DFT results

Ti2SrPbO6 (#99) / PBEsol (remark: doubtful: it includes the strain energy of another functional's geometry) / E_f -2.78 eV per atom
Cu9CoPt2 (#123) / optB86b-vdW / magnetic moment per atom 0.12 Bohr magnetons per atom
FeBiTe3 (#221) / r2SCAN+rVV10 / average volume per atom 27.5 Å^3/atom
HfAl2BaO6 (#155) / LDA / E_f -3.35 eV per atom
Ge7Si5 (Cm), -2.4% biaxial strain in the (001) plane / LDA / calculated band gap 0.25 eV
InScO3 (#8) / r2SCAN+D3(BJ) / calculated smallest valence-to-conduction band gap at the same k-point 3.158 eV
rhombohedral barium titanium oxide, +1% uniaxial strain along [0001] / PBE / strain energy per atom 0.657 meV per atom / axial stress under uniaxial loading (tensile positive) 1.833 GPa
VTiP4O14 (#1), -1% biaxial strain in the (001) plane / PET-OMat-S (machine-learned potential) / average volume per atom 13.3 Å^3/atom
GaInCu2O4 (#164), +2.4% biaxial strain in the (10-10) plane / PET-OMat-S (machine-learned potential) / strain energy per atom 11.73 meV per atom / avg. in-plane stress (+ = tension) 5.984 GPa
cubic CsGeCl3 (Pm-3m) / PBEsol / bulk modulus 31 GPa
ZrHfSe4 (#119), +3% uniaxial strain along [001] / PBEsol / avg. transverse strain εT -0.180 %
MgZn2N2 (P-3m1) / PBE / bulk modulus 126 GPa